first transition structure for solution-phase (water) scission of the Sn–N linkage of SnF3–NHSn(OH)3, a cluster model of an oxidised tin nitride surface, by HCl, 3 further explicit waters, etchant at 1 mol/L, its parts already together, a path on which the metal first binds the new group; at this point: Sn-Cl forms
functional: ωB97M-V/SMD//B3LYP-D4
Wiberg bond index of the Sn–N bond to the leaving group: 0.51
IAO-derived charge of the tin center: 2.06 e
IAO partial charge of the leaving nitrogen atom: -0.94 e
Sn-Cl Wiberg bond order (forming bond): 0.11